[r²SCAN] In-Ga-O in the amorphous phase (In:Ga at. ratio 1:5), O atom (bonded to 3 Ga; 2.93 Å from the defect) at an O vacancy (charge 0; the missing O was bonded to 3 Ga; nearest metals Ga at 1.5 Å, Ga at 2.0 Å, Ga at 2.1 Å, In at 3.5 Å and Ga at 3.7 Å) (remark: such values missed their lab check; a learned potential made the glass): C_Q(¹⁷O) = 4.57 MHz, quadrupolar asymmetry = 0.69
[LAK on r2SCAN geometries] amorphous phase of InGaZnO4 (270 K/ps quench), O atom (bonded to 2 In and 1 Zn; 2.98 Å from the defect) at two interstitial H from a split H2 (charge 0; as one H on metal and a hydroxyl; the metals nearest to either H are Zn at 1.7 Å, In at 2.1 Å, Zn at 2.5 Å, Zn at 2.5 Å and In at 2.7 Å) (remark: such values missed their lab check; a learned potential made the glass): C_Q(¹⁷O) = 3.91 MHz
[r²SCAN] In-Ga-O in the amorphous phase (In:Ga at. ratio 1:2), O atom (neighbours Ga at 1.80 Å (which has 4 O), Ga at 1.98 Å (5 O), In at 2.29 Å (6 O); 2.59 Å from the defect) at an O vacancy holding one H (charge +1; as H on metal; the missing O was bonded to 1 In and 3 Ga; nearest metals Ga at 1.9 Å, Ga at 1.9 Å, Ga at 2.4 Å, In at 2.7 Å and Ga at 3.2 Å) (remark: such values missed their lab check; a learned potential made the glass): C_Q(¹⁷O) = -3.94 MHz, quadrupolar asymmetry = 0.59
[LAK on r2SCAN geometries] amorphous indium gallium zinc oxide with an atomic ratio of In:Ga:Zn = 2:3:1, O atom (bonded to 1 In and 2 Ga; 2.72 Å from the defect) at interstitial H (charge -1; as H on metal; nearest metals Ga at 1.6 Å, In at 1.9 Å, Ga at 2.9 Å, In at 3.3 Å and Ga at 3.4 Å) (remark: such values missed their lab check; a learned potential made the glass; usually not the lowest form at this charge; includes a lasting rearrangement of the glass): C_Q(¹⁷O) = -3.00 MHz